At the r2SCAN level, Cr$_4$AlB$_5$ (Amm2) shows a formation enthalpy of -0.4 eV/atom. According to r2SCAN, CsSbSc2Te3Zr (R3m, no. 160) has a formation enthalpy of -1.3 eV/atom.